First-principles data

a free-standing (011) film of 8 cation layers cut from monoclinic (P21/c) ZrO2 (with 3 H2O taken up on each face per 38 Å² cell) was studied in one-shot HSE06 on r²SCAN+rVV10 orbitals and geometries (remark: this method missed its lab check; sensitive to the arrangement of H; the k-mesh can miss a band edge), where its ionisation energy I from bulk E_v (mean of top and bottom faces) equals 6.71 eV. a free-standing (110) slab of tetragonal (P42/nmc) HfO₂ with 6 cation layers (both surfaces with 2 × (2 F in place of one O) per 26 Å² cell each, indexed to a 3.6 Å × 3.6 Å × 5.2 Å cell) was studied in one-shot HSE06 on r²SCAN+rVV10 orbitals and geometries (remark: this method missed its lab check; it may have no barrier to the lower form; only metastable; the k-mesh can miss a band edge), where its ionisation energy I from bulk E_v (mean of top and bottom faces) equals 9.01 eV.